crystal & case & method & remark & result \\
\hline
β-Si3N4(0001) with 6.0 NH2 and 6.0 NH per nm² & C atom (in C6H18HfN3; bonded to 3 H and N; one of 6 alike) of the adsorbed product of the step N-H* + HfCp(NMe2)3 → N-Hf(NMe2)3* + CpH, coverage 0.67 per nm² & r2SCAN ΔSCF on r2SCAN+rVV10 geometries & not checked against measurements; the product may have lower forms & C 1s binding energy shift vs. C bound to 3 H and N in HfCp(NMe2)3 vapor -1.54 eV; initial-state contribution to the C 1s core-level shift relative to C bonded to 3 H and N in gas-phase HfCp(NMe2)3 -0.79 eV; C 1s binding energy shift due to final-state effects (reference: C attached to 3 H and one N in an isolated CpHf(NMe2)3 molecule) -0.75 eV \\
OH-terminated amorphous Al$_{2}$O$_{3}$ (7.2 OH nm⁻²) & C atom (bonded to 3 H and Si; one of 3 alike) of intact adsorbed SiMe3(OH), θ = 0.90 nm⁻² & PBEsol ΔSCF on r2SCAN+rVV10 geometries & not checked against measurements; one small patch, and a learned potential made the glass; the surface is metastable, as it has a lower form & core-level C 1s binding-energy shift (relative to C bonded to 3 H and Si in gaseous SiMe3(OH)) 0.16 eV \\
Ru(0001), with a quarter layer of O in hcp hollows (2×2) & C atom (bonded to H and 2 C) of intact adsorbed Pt(MeCp)Me3, coverage 0.99 per nm² & RPBE ΔSCF on r2SCAN+rVV10 geometries & not checked against measurements; partly dissociated, with a bond stretched by over 18% & core-level C 1s binding-energy shift (relative to C bonded to H, 2 C and Pt in gaseous Pt(MeCp)Me3, 1.42, 1.43 and 2.33 Å from its heavy neighbours, after adding the adsorbate-free surface's work function) -1.61 eV \\
amorphous SiO2 with 4.1 OH per nm² & C atom (in a molecule with no bond to the surface; bonded to H and 2 C; one of 5 alike) of intact adsorbed aniline, coverage 0.69 per nm² & r2SCAN ΔSCF on r2SCAN+rVV10 geometries & not checked against measurements; one small patch, and a learned potential made the glass; the surface is metastable, as it has a lower form & core-level C 1s binding-energy shift (relative to C bonded to H and 2 C in gaseous aniline, 1.39 and 1.39 Å from its heavy neighbours) -0.10 eV; initial-state part of the C 1s shift (relative to C bonded to H and 2 C in gaseous aniline, 1.39 and 1.39 Å from its heavy neighbours) 0.66 eV; final-state (screening) part of the C 1s shift (relative to C bonded to H and 2 C in gaseous aniline, 1.39 and 1.39 Å from its heavy neighbours) -0.76 eV \\
bare m-HfO$_{2}$($\bar{1}$11) surface & C atom (bonded to 3 H and N; C-N 1.46 Å) of intact adsorbed Hf(NMe2)4, θ = 0.76 nm⁻² & r2SCAN ΔSCF on r2SCAN+rVV10 geometries & not checked against measurements & C 1s binding energy shift relative to C bonded to 3 H and one N in gas-phase TDMAH -0.14 eV; initial-state component of the C 1s XPS chemical shift with respect to C bonded to 3 H and N in gaseous tetrakis(dimethylamido)hafnium 1.26 eV; final-state (FS) term of the C 1s CLS vs. C coordinated by 3 H and N in a free TDMAH molecule -1.40 eV \\
silicon (100) surface in the 2×1 reconstruction with one hydrogen atom bonded to each dimer atom & C atom (in C9H24HfN3; bonded to 3 H and C; one of 3 alike) of the adsorbed product of the step Si-H* + Hf(NEtMe)4 → Si-Hf(NEtMe)3* + HNEtMe, θ = 0.85 nm⁻² & HSE06 ΔSCF on r2SCAN+rVV10 geometries & not checked against measurements; the product may have lower forms & C 1s CLS (ref.: C bonded to 3 H and 1 C in gaseous Hf(NMeEt)4) -0.03 eV \\
O-covered Mo(110) (0.50 ML, threefold sites, 2×1) & C atom (bonded to H and 2 C; one of 5 alike) of intact adsorbed PhSH, θ = 0.89 nm⁻² & r2SCAN ΔSCF on r2SCAN+rVV10 geometries & not checked against measurements & core-level C 1s binding-energy shift (relative to C bonded to H and 2 C in gaseous PhSH, 1.39 and 1.39 Å from its heavy neighbours, after adding the adsorbate-free surface's work function) -0.83 eV; initial-state part of the C 1s shift (relative to C bonded to H and 2 C in gaseous PhSH, 1.39 and 1.39 Å from its heavy neighbours, after adding the adsorbate-free surface's work function) 1.18 eV; final-state (screening) part of the C 1s shift (relative to C bonded to H and 2 C in gaseous PhSH, 1.39 and 1.39 Å from its heavy neighbours, after adding the adsorbate-free surface's work function) -2.01 eV \\
bare cubic TaN(100), distorted & C atom (in C5H7O; bonded to H and 2 C) of reacted acetylacetone (enol) (split into C5H7O (on Ta) and OH (on Ta)), coverage 0.65 per nm² & RPBE ΔSCF on r2SCAN+rVV10 geometries & not checked against measurements; the thin slab distorts; the surface is metastable, as it has a lower form; the slab is probably too thin, so it may be 0.4 eV off; other products may be lower & core-level C 1s binding-energy shift (relative to C bonded to H and 2 C in gaseous Hacac, after adding the adsorbate-free surface's work function) -3.00 eV \\
SiO$_{2}$ on the {0001} faces of 4H-SiC & C atom (bonded to 1 C at 1.29 Å and 3 Si at 1.95 to 2.04 Å; bonded to the added C; 3.4 Å into the 4H-SiC from the interface at the C face (000-1) of 4H-SiC) at interstitial C (charge +2; 2.3 Å into the 4H-SiC from the interface at the C face (000-1) of 4H-SiC) in a stack & r2SCAN ΔSCF on HSE06 geometries & atoms' shifts narrowly missed their lab check; one small model of the interface; a final state kept from drawing electrons into an empty level & C 1s core-level shift relative to the same atom in the defect-free structure 2.92 eV \\
hydroxylated wurtzite ZnO(0001), with 5.6 bridging OH per nm² & C atom (in C6H6N; bonded to H and 2 C; one of 5 alike) of the adsorbed product of the step OH* + aniline → NHPh* + H2O, coverage 0.92 per nm² & r2SCAN ΔSCF on r2SCAN+rVV10 geometries & not checked against measurements; the slab has an unscreened polarization field; the product may have lower forms & core-level C 1s binding-energy shift (relative to C bonded to H and 2 C in gaseous aniline, 1.39 and 1.40 Å from its heavy neighbours) -2.42 eV; initial-state part of the C 1s shift (relative to C bonded to H and 2 C in gaseous aniline, 1.39 and 1.40 Å from its heavy neighbours) -1.10 eV; final-state (screening) part of the C 1s shift (relative to C bonded to H and 2 C in gaseous aniline, 1.39 and 1.40 Å from its heavy neighbours) -1.32 eV \\
pristine tungsten (110) substrate & C atom (bonded to 3 H and Si; one of 3 alike) of intact adsorbed SiMe3(OMe), θ = 0.88 nm⁻² & RPBE ΔSCF on r2SCAN+rVV10 geometries & not checked against measurements; the hole is probably overscreened in this small cell; a charge-transfer final state, so the main line may lie higher & core-level C 1s binding-energy shift (relative to C bonded to 3 H and Si in gaseous SiMe3(OMe), after adding the adsorbate-free surface's work function) 0.14 eV \\
amorphous InGaZnO4 with 6.9 OH per nm² & C atom (in C6H17N2OZr; bonded to 2 H, N and C; one of 2 alike) of the adsorbed product of the step O-Zr(NEtMe)3* + H2O → O-Zr(NEtMe)2(OH)* + HNEtMe (earlier: Zr(NEtMe)4 binds at O-H and loses NEtMe as HNEtMe), coverage 0.86 per nm² & HSE06 ΔSCF on r2SCAN+rVV10 geometries & not checked against measurements; one small patch, and a learned potential made the glass; the surface is metastable, as it has a lower form; the product may have lower forms & core-level C 1s binding-energy shift (relative to C bonded to 2 H, N and C in gaseous Zr(NEtMe)4) -0.23 eV \\
clean Ge(100)-p(2×2) surface with asymmetric dimers & C atom (in C6H18HfN3; bonded to 3 H and N; one of 6 alike) of the adsorbed product of the step Hf(NMe2)4 → Hf(NMe2)3* + NMe2*, θ = 0.78 nm⁻² & r2SCAN ΔSCF on r2SCAN+rVV10 geometries & not checked against measurements; the product may have lower forms & C 1s binding energy shift relative to C bonded to 3 H and one N in gas-phase TDMAH -0.36 eV; initial-state component of the C 1s XPS chemical shift with respect to C bonded to 3 H and N in gaseous tetrakis(dimethylamido)hafnium 1.44 eV; final-state (FS) term of the C 1s CLS vs. C coordinated by 3 H and N in a free TDMAH molecule -1.80 eV \\
pristine C54 TiSi$_{2}$(001) & C atom (bonded to H and 2 C, and to Ti of the surface; one of 4 alike) of intact adsorbed CoCp2, θ = 0.64 nm⁻² & RPBE ΔSCF on r2SCAN+rVV10 geometries & not checked against measurements; the thin slab distorts; the surface is metastable, as it has a lower form; partly dissociated, with a bond stretched by over 18% & C 1s binding energy shift relative to C bonded to 4 H in gas-phase CH$_{4}$, with the work function of the adsorbate-free surface added -2.84 eV \\
Si0.5Ge0.5(100)-(2×1), with one H on each dimer atom & C atom (in C6H18N3Sn; bonded to 3 H and N; one of 6 alike) of reacted Sn(NMe2)4 (split into C6H18N3Sn (on Ge) and C2H6N (on Si)), coverage 0.82 per nm² & HSE06 ΔSCF on r2SCAN+rVV10 geometries & not checked against measurements; one random arrangement of the alloy; other products may be lower & ΔBE(C 1s) relative to C bound to 3 H and N in TDMASn vapor -1.16 eV \\
clean RuAl(110) slab & C atom (in C6H15O3Si; bonded to 2 H, O and C; one of 3 alike) of reacted Si(OEt)4 (split into C6H15O3Si (on Al and Ru) and C2H5O (on Al and Ru)), θ = 1.00 nm⁻² & RPBE ΔSCF on r2SCAN+rVV10 geometries & not checked against measurements; other products may be lower & core-level C 1s binding-energy shift (relative to C bonded to 2 H, O and C in gaseous Si(OEt)4, after adding the adsorbate-free surface's work function) -0.72 eV \\
clean InP(110) slab & C atom (in C2H6N; bonded to 3 H and N; one of 2 alike) of the adsorbed product of the step Hf(NMe2)4 → Hf(NMe2)3* + NMe2*, θ = 0.68 nm⁻² & r2SCAN ΔSCF on r2SCAN+rVV10 geometries & not checked against measurements; the product may have lower forms & C 1s binding energy shift relative to C bonded to 3 H and one N in gas-phase TDMAH -1.38 eV; initial-state component of the C 1s XPS chemical shift with respect to C bonded to 3 H and N in gaseous tetrakis(dimethylamido)hafnium 0.15 eV; final-state (FS) term of the C 1s CLS vs. C coordinated by 3 H and N in a free TDMAH molecule -1.53 eV \\
bare Ir(111) & C atom (bonded to 3 H and Al, and to Ir of the surface) of intact adsorbed AlMeCl2, coverage 0.98 per nm² & r2SCAN ΔSCF on r2SCAN+rVV10 geometries & not checked against measurements & core-level C 1s binding-energy shift (relative to C bonded to 3 H and Al in gaseous AlMeCl2, after adding the adsorbate-free surface's work function) -1.25 eV; initial-state part of the C 1s shift (relative to C bonded to 3 H and Al in gaseous AlMeCl2, after adding the adsorbate-free surface's work function) 1.72 eV; final-state (screening) part of the C 1s shift (relative to C bonded to 3 H and Al in gaseous AlMeCl2, after adding the adsorbate-free surface's work function) -2.97 eV \\
amorphous Si2N2O with 1.7 NH2, 3.4 OH and 3.4 NH per nm² & C atom (in C2H4O; bonded to 3 H and C) of reacted MeCHO (turned into C2H6NO (with NH2 from the slab, on Si)), θ = 0.85 nm⁻² & r2SCAN ΔSCF on r2SCAN+rVV10 geometries & not checked against measurements; one small patch, and a learned potential made the glass; the surface is metastable, as it has a lower form; other products may be lower & core-level C 1s binding-energy shift (relative to C bonded to 3 H and C in gaseous MeCHO) -1.33 eV; initial-state part of the C 1s shift (relative to C bonded to 3 H and C in gaseous MeCHO) -0.28 eV; final-state (screening) part of the C 1s shift (relative to C bonded to 3 H and C in gaseous MeCHO) -1.05 eV \\
clean AlN(10$\bar{1}$0) slab & C atom (in C3H7O; bonded to 3 H and C; C-C 1.52 Å) of reacted iPrOH (split into C3H7O (on Al) and H (on N)), θ = 1.08 nm⁻² & HSE06 ΔSCF on r2SCAN+rVV10 geometries & not checked against measurements; other products may be lower & core-level C 1s binding-energy shift (relative to C bonded to 3 H and C in gaseous iPrOH) -1.26 eV \\